* YZrMo$_4$ [F$\bar{4}$3m]: r²SCAN+D3(BJ)-ATM DOS near E$_F$ (about ±0.4 eV) 0.855 states/eV per atom
* MoCoGe [Pnma]: DFT (PBEsol) DOS near E$_F$ (about ±0.4 eV) 0.920 states/eV per atom, G$_{VRH}$ 89.01 GPa, VRH-averaged elastic modulus E 238.0 GPa, isotropic Poisson ratio (VRH) 0.337, longitudinal sound velocity v$_l$ (polycrystalline) 6.121 km/s, polycrystalline transverse sound velocity 3.034 km/s
* Nb$_8$Mo$_6$IrRu [Fmmm]: DFT (PBEsol) DOS near E$_F$ (about ±0.4 eV) 0.605 states/eV per atom, alloy formation enthalpy from the Pmmm parent compounds Nb$_4$Mo$_3$Ru and Nb$_4$Mo$_3$Ir -1.358 meV per atom
* Mg$_3$In [P6$_3$/mmc], substitutional Sn on the In site (Sn$_{In}$), 1 in every 12 substituted: HSE12s DOS near E$_F$ (about ±0.4 eV) 0.396 states/eV per atom
* Ti$_2$NiB$_2$ [P4/mbm], substitutional Cu on the Ni site (Cu$_{Ni}$), 1 in every 8 substituted: DFT (r2SCAN) DOS near E$_F$ (about ±0.4 eV) 0.581 states/eV per atom
* W$_3$CrCN$_3$ [P3m1], neutral Cr-on-W antisite (Cr$_{W}$) (site 2 of 3), 32 atoms per supercell: DFT (PBEsol) DOS near E$_F$ (about ±0.4 eV) 0.528 states/eV per atom
* ZrCo4Cu [F-43m]: hybrid DFT (HSE06) DOS near E$_F$ (about ±0.4 eV) 0.462 states/eV per atom, spin polarization near the Fermi level -20.07 %, max. atomic spin moment m$_s$ 1.970 μB
* TaNbW$_2$S$_8$ [P$\bar{6}$m2], neutral W monovacancy (V$_{W}$), 48 atoms per supercell: DFT (r2SCAN) DOS near E$_F$ (about ±0.4 eV) 0.474 states/eV per atom
* V$_2$ReMoS$_8$ [Pmm2], neutral Mo-on-vanadium antisite (Mo$_{V}$) (site 1 of 2), 24 atoms per supercell: r²SCAN+rVV10 DOS near E$_F$ (about ±0.4 eV) 0.194 states/eV per atom
* Mg$_2$RhAl$_4$Ge$_2$ [C2/m], neutral Ge monovacancy (V$_{Ge}$), 36 atoms per supercell: SCAN DOS near E$_F$ (about ±0.4 eV) 0.256 states/eV per atom
* LaPdSn [Pnma], substitutional Zr on the La site (Zr$_{La}$), 1 in every 8 substituted: DFT (r2SCAN) DOS near E$_F$ (about ±0.4 eV) 0.610 states/eV per atom
* SrAuZn2Sn [I4mm]: hybrid DFT (HSE06) DOS near E$_F$ (about ±0.4 eV) 0.316 states/eV per atom, G$_{VRH}$ 22.83 GPa, VRH-averaged elastic modulus E 60.72 GPa, elastic modulus C$_{11}$ 107.6 GPa, elastic modulus C$_{12}$ 18.33 GPa, elastic modulus C$_{13}$ 48.70 GPa
* MoPtNi$_4$ [F$\bar{4}$3m], substitutional Co on the Ni site (Co$_{Ni}$), 1 in every 16 substituted: DFT (PBEsol) DOS near E$_F$ (about ±0.4 eV) 0.992 states/eV per atom
* La$_5$SnGe$_2$ [Fmmm], neutral Ge monovacancy (V$_{Ge}$), 32 atoms per supercell: DFT (r2SCAN) DOS near E$_F$ (about ±0.4 eV) 1.125 states/eV per atom
* Ag$_2$AlTe$_4$Zn [I-4]: DFT (r2SCAN) DOS near E$_F$ (about ±0.4 eV) 0.517 states/eV per atom
* Pd$_9$Au$_2$Zn [P4/mmm]: DFT (r2SCAN) DOS near E$_F$ (about ±0.4 eV) 0.976 states/eV per atom